Task: estimate the DFT-r2SCAN result for tetragonal WCu2 [I4/mmm] (fixed TaCu2 cell).
Answer: mean distance to the nearest neighbour 2.595 Å and mean distance from the W site to its 12 nearest neighbours 2.727 Å

Q: What does WC give for MgZnSe2 [Pmn21]?
A: The energy of mixing from MgSe and ZnSe in the P42/mnm structure is 12.73 meV/atom.